r2SCAN+D3(BJ)-ATM predicts that Ge substituting for As in Sr2SbSnAs [P-1] (1 in 6) (remark: doubtful: it includes the strain energy of another functional's geometry) has an energy of substitution of 2.07 eV.
r2SCAN predicts that Zr incorporated on the In sublattice in indium bismuthide [P4/nmm] (1 out of 16) (remark: doubtful: it includes the strain energy of another functional's geometry) has an energy of substitution of 0.65 eV.
HSE06 predicts that Mo substituting for Pd in PdSe2 [Pa-3] (1 in 8) has an energy of substitution of -0.08 eV.
r2SCAN+D3(BJ) gives W substituting for Zr in ScZrGa4 [F-43m] (1 in 4) an energy of substitution of 2.75 eV.
SevenNet-0 (machine-learned potential) predicts that Cu substituting for Ag in K3Ag2F7 [Ccce] (1 in 4) has an energy of substitution of -1.52 eV.
HSE06 gives Cl incorporated on the S sublattice in ordered Li2S0.5Se0.5 [P4/mmm] (1 out of 4) (remark: doubtful: it includes the strain energy of another functional's geometry) an energy of substitution of 1.76 eV.
r2SCAN gives Ge incorporated on the Ga sublattice in ordered AgGaS0.5Se1.5 [C2] (1 out of 8) an energy of substitution of 1.97 eV.
SOGGA predicts that Hg incorporated on the In sublattice in wurtzite indium(III) arsenide [P63mc] (1 out of 18) (remark: doubtful: it includes the strain energy of another functional's geometry) has an energy of substitution of 1.06 eV.
PET-OMat-S (machine-learned potential) predicts that vanadium incorporated on the Ta sublattice in TaNi3 [P63/mmc] (1 out of 6) has an energy of substitution of 0.57 eV.
rVV10 predicts that As substituting for S (site 2 of 2) in Tl3BS3 [P21/m] (1 in 12) has an energy of substitution of 2.50 eV.
r2SCAN+D3(BJ) predicts that Ga incorporated on the Cd sublattice (site 2 of 2) in AcCd2BiO6 [R3] (1 out of 6) has an energy of substitution of -1.85 eV.
r2SCAN gives C incorporated on the N sublattice in La2PtN2 [I4/mmm] (1 out of 10) an energy of substitution of 2.90 eV.